Simulation summary

Task: estimate the WC result for the (11-20) facet of ordered Ga₀.₅Al₀.₅P (R3m) (thickness t = 9.7 Å) (remark: doubtful: it includes the strain energy of another functional's geometry).
Answer: surface energy 0.98 J/m2

Task: estimate the PET-OMat-S (machine-learned potential) result for a neutral Ti vacancy in NiTi (P21/m) (under -1.5% of biaxial strain in the (010) plane, 24-atom cell, Ti-rich).
Answer: formation energy 2.73 eV

Q: What does PBEsol give for SiC₃ (P-4m2)?
A: The bulk modulus is 291 GPa.

Q: What does PBEsol give for the (001) facet of Fe₂CoPt (Cmcm) (thickness t = 8.1 Å)?
A: The net magnetic moment is 1.95 μB/atom.

Q: What does PBE+D3(BJ) give for the (0001) facet of InGaO₃ (R-3) (thickness t = 9.4 Å)?
A: The calculated smallest direct gap is 1.938 eV.
Experimentally, bulk InGaO3 (β-Ga2O3 type, C2/m) has a band gap of 3.3 eV (approximate).

Q: What does PBEsol give for Ga substituting for Si in MnSiN2 (Pna21) (1 in 8)?
A: The substitution energy is 2.38 eV.

Q: What does BLYP give for ordered Sn₀.₂₅Si₀.₇₅O₂ (C2)?
A: The mean electron effective mass is 0.75 m_e.

Task: estimate the LDA result for a P-for-As substitution in CaNi₂As₂ (I4/mmm) (1-in-10 replacement) (remark: doubtful: it includes the strain energy of another functional's geometry).
Answer: substitution energy -0.64 eV

Q: What does HSE06+D3(BJ) give for the (110) facet of chalcopyrite CdGeAs₂ (I-42d) (thickness t = 8.4 Å)?
A: The electron affinity is 4.15 eV.

Task: estimate the PBEsol result for the (001) facet of Hf₂Ag (I4/mmm) (thickness t = 5.9 Å).
Answer: work function 3.92 eV

Q: What does MACE-MPA-0 (machine-learned potential) give for In₂Ga₃AlP₆ (Cm)?
A: The bulk modulus is 76 GPa.

Task: estimate the PBEsol result for the (110) facet of MnPd₂Li (Fm-3m) (thickness t = 4.3 Å).
Answer: mean distance to the nearest neighbour 2.598 Å, distance between the film's outermost nuclei 2.857 Å and shortest distance between two atoms 2.563 Å